## CdTeMoO<sub>6</sub>, 2D sheet, biaxial in-plane strain ε = +1.5%
PET-OMat-S+D3(BJ) (machine-learned potential) results
strain energy E<sub>s</sub>: 3.174 meV/atom
average in-plane stress σ<sub>2D</sub> (+ tensile, − compressive): 2.105 N/m